DFT results

According to r2SCAN on HSE06 geometries, La(Zr)-La(Hf) in HfZrO4 (Pc, no. 7) (polar orthorhombic phase, Hf and Zr in alternate (001) planes, charge -1, spin 1/2, about C1 symmetry, nucleus: La with 8 O at 2.22 to 3.00 Å, part of the defect, 6.36 Å from the atom with the most spin) (remark: this charge is never the stable one; the defect's images may have set the spin's place; the isotropic part lacks core polarization) has an isotropic ¹³⁹La hyperfine coupling a of -0.56 MHz and an axial ¹³⁹La hyperfine coupling b (A∥ = a + 2b) of 0.18 MHz.
According to HSE06-D3(BJ)//r2SCAN+rVV10, the reaction GeH3SiH3(g) → GeH2SiH3* + H* (dissociative adsorption) at the two atoms of one dimer (bare Si and bare Si) on 2×1-reconstructed Si(001) with all other surface sites terminated by H (2.36 nm² cell) (remark: not checked against measurements) has an adsorption energy before reaction (negative if bound) of -0.67 eV and a reaction energy (from the separated reactants to the product) of -2.84 eV.